r2SCAN+rVV10 run on hydroxylated α-cristobalite SiO2(101) (single silanols, 4.9 OH/nm²), band of the bend of OH bonded to Hf and Si (one mode per cell) at the reacting site after the step Hf-O-H* + SiH(NMe2)3 → Hf-O-SiH(NMe2)2* + HNMe2 (earlier: HfCl4 binds at O-H and loses Cl as HCl, then H2O replaces the grafted group's Cl with OH, releasing HCl (three times)), 1.6 nm² cell (remark: not checked against measurements; the product may have lower forms) finished: IR band intensity per simulation cell (electric field along the surface normal) = 11 km/mol